ZnFe<sub>2</sub>MnN (P4/mmm, no. 123); PBEsol+DMFT; largest lasting moment of a d shell in the paramagnet: 2.979 μB; largest instantaneous moment of a d shell: 3.272 μB
Zn<sub>2</sub>Ni<sub>3</sub>CoSc<sub>6</sub> (I4mm, no. 107), (001)-plane biaxial strain: +1.6%; r²SCAN; lowest optical phonon at the zone centre (negative if imaginary): 75.92 cm⁻¹
ZnZr<sub>5</sub> (P-62m, no. 189); r²SCAN (remark: without LO-TO splitting); highest zone-center phonon frequency: 198 cm⁻¹
Sn2Ge3Si3 (Cmm2); SG4; computed band gap: 0.00 eV
Sc6BiAs2Se3 (C2/m); r2SCAN+SOC; volume: 21.5 Å³ per atom
PbZnAg<sub>2</sub>Te<sub>4</sub> (I-4, no. 82); LDA; elastic constant C33: 60.29 GPa; elastic constant C44: 20.39 GPa; Poisson's ratio (Hill average): 0.363; longitudinal speed of sound in a polycrystal: 3.224 km/s; transverse speed of sound in a polycrystal: 1.494 km/s; elastic Debye temperature: 159.1 K
AlMn<sub>2</sub> (I4/mcm, no. 140); mBEEF (remark: not the ground state; doubtful); density of states within about 0.2 eV of the Fermi level: 1.143 states/eV per atom
In3P2Sb (I-4m2), at 2 GPa; r²SCAN; volume: 27.8 Å³ per atom
CuPtW (P4/nmm, no. 129), (110)-plane biaxial strain: -2%; PBEsol; density of states within about 0.2 eV of the Fermi level: 0.435 states/eV per atom; energy relative to the unstrained cell: 10.46 meV/atom; mean in-plane stress, positive in tension: -6.093 GPa
Al<sub>2</sub>Y<sub>6</sub>C (Fm-3m, no. 225); SevenNet-l3i5 (machine-learned potential); lowest optical phonon at the zone centre (negative if imaginary): -45.63 cm⁻¹
NiSr (P6<sub>3</sub>/mmc, no. 194); PBEsol; lowest optical phonon at the zone centre (negative if imaginary): 55.34 cm⁻¹
HfPtO4 (I41md); LDA; computed band gap: 0.96 eV
RhCu<sub>2</sub>Ru<sub>3</sub>Mo<sub>2</sub> (Amm2, no. 38); HSE06; formation energy: 0.07 eV per atom
In<sub>2</sub>CdPt<sub>9</sub> (P-3m1, no. 164); HISS; volume: 15.9 Å³ per atom
NaCl-type ZnS; PBEsol; density of states within about 0.2 eV of the Fermi level: 0.244 states/eV per atom; mean Fermi velocity: 3.653 10⁵ m/s
AlGaAsSb (P3m1, no. 156), (0001)-plane biaxial strain: -2.4%; r²SCAN; volume: 24.8 Å³ per atom
Mo<sub>5</sub>V<sub>3</sub> (P4/mmm, no. 123), under 16 GPa; r²SCAN; change in volume: -5.630 %
KTlCu2BrCl3 (P1); HSE06; computed band gap: 4.01 eV
Ge3Si7 (Imm2), +0.5% uniaxial strain along [010]; Tersoff (force field); volume: 20.8 Å³ per atom
TiSi<sub>3</sub>C<sub>4</sub> (P3m1, no. 156), under 5 GPa; DD-RSH-CAM; computed smallest direct gap: 2.226 eV
Ta2AlC MAX phase (P63/mmc), +2.4% biaxial strain in the (10-10) plane, other dimensions held; PET-OMAD-S (machine-learned potential) (remark: without LO-TO splitting); highest zone-center phonon frequency: 657 cm⁻¹
CsI<sub>2</sub> (C2/m, no. 12), [010], [100] shear strain component = +6.75%; PBEsol; energy relative to the unstrained cell: 1.771 meV/atom; shear stress: 0.163 GPa
Sn2PtS4Se2 (C2/m), -1% biaxial strain in the (100) plane; PET-OMat-S+D3(BJ) (machine-learned potential); energy relative to the unstrained cell: 0.957 meV/atom; mean in-plane stress, positive in tension: -0.705 GPa
Mg2YZn4 (I4/mmm); PBEsol; density of states within about 0.2 eV of the Fermi level: 0.372 states/eV per atom; elastic constant C11: 151.1 GPa; elastic constant C12: 36.68 GPa; elastic constant C13: 32.02 GPa; elastic constant C33: 102.7 GPa; elastic constant C44: -3.44 GPa